First-principles data

the Tutton's salt K2Fe(SO4)2·6H2O (001) surface (outermost layer H (out of OH2), subsurface H, OH (out of OH2), 2 O, H, K, SO2H, O, H, FeO2, H, O, SO2H, K, H, 2 O, OH2, H, H, OH2 and 2 O) was studied in r2SCAN+U, where its specific surface energy equals 0.3 J m-2.
the LaAlSi2 (10-11) surface (space group P-3m1, #164) (outermost layer Si, subsurface Al) was studied in r²SCAN, where its specific surface energy equals 0.9 J m-2.
Within r2SCAN+rVV10, the ScSe5 (021) surface (space group Cmcm, #63) (outermost layer Se, subsurface Se, Sc, Se and Se) is found to have a specific surface energy of 0.4 J m-2.
the AgCuZrTe3 (20-1) surface (space group C2/m, #12) (outermost layer Te, subsurface Te and Zr) was studied in r2SCAN+rVV10, where its specific surface energy equals 0.3 J m-2.
Within r²SCAN, the Ru (10-11) surface (space group P63/mmc, #194) (outermost layer a half layer of Ru, subsurface Ru and Ru) is found to have a specific surface energy of 2.9 J m-2.
the C7H8BNO2 (011) surface (space group P212121, #19) (outermost layer H (out of CH2), subsurface 2 H (out of CH3O), CH, CH, CHO (out of CH3O), 2 H, HO, C, C, CH (out of CH2) and CHB) was studied in r2SCAN+rVV10, where its specific surface energy equals 0.1 J m-2.
the LiYbCu2P2 (01-11) surface (space group P-3m1, #164) (outermost layer a half layer of Li, subsurface Cu) was studied in r²SCAN, where its specific surface energy equals 0.9 J m-2.
Within r²SCAN, the stannite-type Cu2FeGeSe4 (001) surface (outermost layer a half layer of Cu, subsurface 2 Se) is found to have a specific surface energy of 0.4 J m-2.
Within r²SCAN, the TbAl2 (100) surface (space group Fd-3m, #227) (outermost layer a half layer of Al, subsurface Tb) is found to have a specific surface energy of 1.5 J m-2.
Within r²SCAN, the YScAl4 (100) surface (space group F-43m, #216) (outermost layer a half layer of Sc, subsurface 2 Al) is found to have a specific surface energy of 1.5 J m-2.
The (013) surface of V6O13 (space group Fmmm) (ending in half a plane of O over O and O) was studied in r²SCAN, where its specific surface energy equals 1.1 J m-2.
Within r2SCAN+rVV10, the (10-1) surface of HgSnS (space group P21/m) (ending in Sn over S) is found to have a specific surface energy of 0.2 J m-2.